formula	symmetry	case	method	bond length r(S–O) in the defect centre [angstrom]
wurtzite zinc(II) oxide	No. 186	S–Cu defect pair (S<sub>O</sub>–Cu<sub>Zn</sub>), C1-symmetric defect with net charge +2	PBEsol at r2SCAN's lattice	1.658